First-principles data

- neodymium gold germanide NdAu2Ge2 (space group I4/mmm, tetragonal), (001) facet, terminated by a half-occupied layer of Au over Ge: r2SCAN tensile surface stress averaged over directions 0.9 N/m
- D03 Fe3Ge(111) surface, terminated by a half-occupied layer of Ge over Fe: r2SCAN tensile surface stress averaged over directions 1.5 N/m